Calculated properties

compound; symmetry; method; As-site bond distance averaged over the first neighbor shell [Å]
Hf5As5O2; C2/m; DFT (PBEsol); 2.771